Computed values

crystal & case & theory & remark & quadrupole coupling C_Q of ¹⁷O [MHz] & field-gradient asymmetry η \\
\hline
InGaZnO4 (amorphous) & O atom (bonded to 3 In, 1 Ga and 1 Zn; 2.63 Å from the defect) at interstitial H (charge -1; as H on metal; nearest metals Zn at 1.7 Å, In at 1.9 Å, Zn at 2.4 Å, In at 3.1 Å and Ga at 3.5 Å) & r²SCAN & such values missed their lab check; a learned potential made the glass; usually not the lowest form at this charge & -1.27 & 0.53 \\